Calculated properties

GGA-PBE gives Mo3NbO8 (P2/m) a N(E) within ~0.4 eV of EF of 0.457 states/eV per atom and a spin polarisation in the vicinity of the Fermi level of 44.76 %.
optB88-vdW gives LaIBr (P-6m2) (remark: doubtful) a N(E) within ~0.4 eV of EF of 0.852 states/eV per atom.
GFN1-xTB (tight binding) predicts that NbSSe (P3m1) has a N(E) within ~0.4 eV of EF of 1.037 states/eV per atom.
WC gives Ta5Pt3Si8 (Pm) (+0.75% equibiaxial strain in (001)) a N(E) within ~0.4 eV of EF of 0.408 states/eV per atom.
r²SCAN gives Ga7SbAs8 (Pm) (lattice fixed to that of Ga7AlAs8) a N(E) within ~0.4 eV of EF of 0.164 states/eV per atom.
GGA-PBEsol predicts that TaNb2V3N6 (Pm) (under uniaxial strain of -3% in the [010] direction, other dimensions fixed) has a N(E) within ~0.4 eV of EF of 0.164 states/eV per atom, a strain energy Es of 17.95 meV/atom and an applied uniaxial stress (σ > 0 for tension) of -20.49 GPa.
LDA predicts that Bi3TiAl2O9 (P4/mmm) (at 12 GPa) has a N(E) within ~0.4 eV of EF of 0.181 states/eV per atom.
GGA-PBEsol gives HfSi (Cmcm) a N(E) within ~0.4 eV of EF of 0.483 states/eV per atom.